First-principles data

compound & space group & case & functional & result & expt. \\
\hline
Cu2ZnMn(AsO4)2 & P-1 & - & r2SCAN+U & density 5.12 g/cm³; energy above competing phases 55 meV/atom & - \\
orthorhombic magnesium aluminum titanium oxide MgAl₂TiO₆ & #33 & - & r2SCAN & density 3.78 g/cm³; energy above competing phases 41 meV/atom; cohesive energy 6.30 eV/atom & - \\
triclinic BaGeO₂(SO₄) & #2 & - & r2SCAN & density 4.30 g/cm³; energy above competing phases 62 meV/atom; cohesive energy 5.06 eV/atom & - \\
NaMn2Ge2 & I4/mmm & - & r2SCAN & density 4.91 g/cm³; cohesive energy 3.23 eV/atom; states at Fermi level 0.434 per eV per atom & - \\
cubic cobalt arsenide CoAs₂ & #205 & - & r2SCAN & density 7.42 g/cm³; energy above competing phases 213 meV/atom; cohesive energy 3.55 eV/atom; states at Fermi level 1.02 per eV per atom & CoAs2 (P21/c): density = 7.2 g/cm³ \\
Pd21Ag7Si12 & P-1 & no spin & r2SCAN & density 9.32 g/cm³; cohesive energy 4.57 eV/atom; states at Fermi level 0.203 per eV per atom & - \\
monoclinic Y₆CN₂ & #12 & - & r2SCAN+rVV10 & density 4.89 g/cm³; energy above competing phases 40 meV/atom; cohesive energy 5.83 eV/atom; states at Fermi level 0.47 per eV per atom & - \\
trigonal Ca₂FeCu₂ZnAs₄ & #156 & - & r2SCAN & density 5.29 g/cm³; energy above competing phases 81 meV/atom; cohesive energy 3.54 eV/atom; states at Fermi level 0.47 per eV per atom & - \\
FeRu3Al2 & P4/mmm & - & r2SCAN & density 8.71 g/cm³; energy above competing phases 27 meV/atom; cohesive energy 5.60 eV/atom; states at Fermi level 0.69 per eV per atom & - \\
BaGa2GeTe5 & P-1 & - & r2SCAN & density 4.95 g/cm³; energy above competing phases 48 meV/atom; cohesive energy 3.26 eV/atom & - \\
monoclinic gallium titanium oxide GaTiO₃ & #5 & - & r2SCAN+U & density 5.35 g/cm³; energy above competing phases 98 meV/atom & - \\
Sr2CoSe4 & P21/c & - & r2SCAN & density 4.96 g/cm³; cohesive energy 4.02 eV/atom; states at Fermi level 0.194 per eV per atom & - \\